At the PET-OMAD-S (machine-learned potential) level, LuSc$_{3}$CS$_{3}$ (Amm2) shows a transverse speed of sound in a polycrystal of 3.611 km/s and an elastic Debye temperature of 468.5 K. At the WC level, an Y$_{2}$Se$_{3}$(010) slab (C2/c) (18.0 Å slab) shows an electron affinity of 3.79 eV. According to PET-OMat-S (machine-learned potential), neutral antisite Hf on the Ga sublattice (12-fold site) in Hf$_{3}$Co$_{2}$Ga$_{4}$ (P3) (27-atom host supercell, chemical potentials taken from the elemental phases) has a formation energy of 0.80 eV. According to PBEsol, the (110) surface of Ga2Al3N5 (I4/mmm) (8.2 Å film) has a surface energy of 1.29 J/m².